Calculated properties

elementary step CH3C(CH)O* + * → CH3CCH* + O* on NiAl(100) with Al termination / r2SCAN+rVV10//rev-vdW-DF2 (remark: the same calculation in rev-vdW-DF2 missed its lab check; the surface itself rearranges) / activation barrier from the adsorbed reactant 0.79 eV
CH3CHNCH3* → CH3CNCH3* + H* on θ-CuAl2(101) (Al/Cu-terminated) / optB88-vdW//rev-vdW-DF2 (remark: the same calculation in rev-vdW-DF2 missed its lab check) / activation barrier from the adsorbed reactant 0.94 eV / energy of the transition state relative to the gas-phase reactant -0.50 eV
reaction SiHCl3* → SiCl3* + H* on Si-terminated MnP-type RhSi(011) (axes b < a < c) precovered with 3.8 PF3 per nm², cell cross-section 1.58 nm^2 / rev-vdW-DF2 (remark: this method missed its lab check on clean surfaces' barriers) / activation barrier from the adsorbed reactant 0.33 eV / energy of the transition state relative to the gas-phase reactant -0.06 eV
surface reaction Co(CH2CHCH2)(CO)3_ads → Co(CH2CHCH2)(CO)2_ads + CO_ads over Co(0001) / optB88-vdW//rev-vdW-DF2 (remark: the same calculation in rev-vdW-DF2 missed its lab check; a ligand is bound by another atom than usual; it probably has a faster way to split; the saddle is mainly another motion than the bond's breaking) / activation barrier from the adsorbed reactant 0.13 eV
HCOOH* dissociating to HCO* + OH* on Ru(10-15) carrying 1.8 preadsorbed ethylbenzene per square nanometre, 1.69 nm² cell, PhEt: ethylbenzene / rev-vdW-DF2 (remark: this method missed its lab check on clean surfaces' barriers; an adsorbed state may be short-lived) / activation barrier from the adsorbed reactant 0.28 eV
Si3H8* scission to SiH3SiHSiH3* + H* over Ni-terminated δ-phase Ni2Si (100) (lattice axes b < a < c) carrying 2.9 preadsorbed PF3 per nm², cell cross-section 1.05 nm^2 / rev-vdW-DF2 (remark: this method missed its lab check on clean surfaces' barriers; the layer rearranges into a higher form than its reference, and a lower one may exist; an adsorbate has partly split; it may split as it lands) / activation barrier from the adsorbed reactant 0.10 eV
reaction HI* → H* + I* on Mo(110) precovered with 1.1 PhMe per nm², cell cross-section 1.75 nm^2 / optB88-vdW//rev-vdW-DF2 (remark: the same calculation in rev-vdW-DF2 missed its lab check on clean surfaces' barriers) / activation barrier from the adsorbed reactant 0.05 eV / reverse activation barrier from the separately adsorbed products 2.59 eV
elementary step CH3CH2CHC* → CH3CHCHC* + H* at the Al/Ru-terminated (110) surface of RuAl / optB88-vdW//rev-vdW-DF2 (remark: the same calculation in rev-vdW-DF2 missed its lab check) / activation barrier from the adsorbed reactant 0.67 eV
reaction AlH3(N(CH3)3)* → AlH2(N(CH3)3)* + H* on Rh(111) precovered with 1.3 hfac per nm², 1.57 nm² cell, hfac: hexafluoroacetylacetonate / rev-vdW-DF2 (remark: this method missed its lab check on clean surfaces' barriers; it may split as it lands) / activation barrier from the adsorbed reactant 0.05 eV
surface reaction SiF3CH3_ads → SiF2CH3_ads + F_ads on NiSi(010) terminated by both Ni and Si atoms (axis convention b < a < c) / RPBE//rev-vdW-DF2 (remark: the reactant is unbound in this method, so this means little) / activation barrier from the adsorbed reactant 1.12 eV
the reaction Ti(CH3)2Cp2* → Ti(CH2)(CH3)Cp2* + H* on Si/Ti-terminated Ti5Si3(0001) / r2SCAN+rVV10//rev-vdW-DF2 (remark: the same calculation in rev-vdW-DF2 missed its lab check; run without spin, with rev-vdW-DF2's change with spin added; the program warned about an electronic state; only an estimate, as no saddle converged) / activation barrier from the adsorbed reactant 0.71 eV / energy of the transition state relative to the gas-phase reactant -1.22 eV
oxygen loss from adsorbed MoO2I (MoO2I* → MoOI* + O*) on the Mo/Si-terminated (110) slab of tetragonal MoSi2 / RPBE//rev-vdW-DF2 / activation barrier from the adsorbed reactant 0.53 eV